Calculations on hexagonal MoP (geometry optimized at the r²SCAN level) with r²SCAN+SOC yield a product ρλ of resistivity and mean free path (constant mean free path, along a) of 13.0 ×10⁻¹⁶ Ω m², a product ρλ of resistivity and mean free path (constant mean free path, along c) of 9.16 ×10⁻¹⁶ Ω m² and a product ρλ of resistivity and mean free path (constant mean free path, from the conductivity's mean over directions) of 11.4 ×10⁻¹⁶ Ω m². Calculations on fluorite-type ScH2 in Fm-3m (r2SCAN structure) with r2SCAN meta-GGA yield a product ρλ of resistivity and mean free path (constant mean free path) of 12.7 ×10⁻¹⁶ Ω m². Calculations on MgAl2 in I41/amd (r2SCAN structure) with HSE06 hybrid DFT yield a product ρλ of resistivity and mean free path (constant mean free path, along a) of 7.27 ×10⁻¹⁶ Ω m², a product ρλ of resistivity and mean free path (constant mean free path, along c) of 8.26 ×10⁻¹⁶ Ω m² and a product ρλ of resistivity and mean free path (constant mean free path, from the conductivity's mean over directions) of 7.58 ×10⁻¹⁶ Ω m². Calculations on monoclinic NiBi2 in No. 12 (relaxed using the r2SCAN functional, b the shortest axis and a the longest) with HSE06 hybrid DFT yield a product ρλ of resistivity and mean free path (constant mean free path, from the conductivity's mean over directions) of 17.1 ×10⁻¹⁶ Ω m². With HSE06 hybrid DFT, we obtain for orthorhombic Sc5Rh2In4 in No. 55 (r2SCAN-relaxed structure, c < a < b) a product ρλ of resistivity and mean free path (constant mean free path, along a) of 31.1 ×10⁻¹⁶ Ω m², a product ρλ of resistivity and mean free path (constant mean free path, along b) of 33.0 ×10⁻¹⁶ Ω m², a product ρλ of resistivity and mean free path (constant mean free path, along c) of 13.9 ×10⁻¹⁶ Ω m² and a product ρλ of resistivity and mean free path (constant mean free path, from the conductivity's mean over directions) of 22.3 ×10⁻¹⁶ Ω m². With LAK, we obtain for cubic LiPt7 in No. 225 (geometry optimized at the r²SCAN level) a product ρλ of resistivity and mean free path (constant mean free path) of 5.48 ×10⁻¹⁶ Ω m². With LAK, we obtain for L12 TaIr3 in Pm-3m (remark: not checked against measurements) a product ρλ of resistivity and mean free path (constant mean free path) of 14.6 ×10⁻¹⁶ Ω m². Calculations on fluorite-type LuH2 in No. 225 (geometry optimized at the r²SCAN level) with r²SCAN+SOC yield a product ρλ of resistivity and mean free path (constant mean free path) of 13.9 ×10⁻¹⁶ Ω m².